Computed values

Task: estimate the SCAN+rVV10 result for BaAuNiSn2 [P4/nmm] (remark: doubtful: it includes the strain energy of another functional's geometry).
Answer: energy of formation -0.6 eV/atom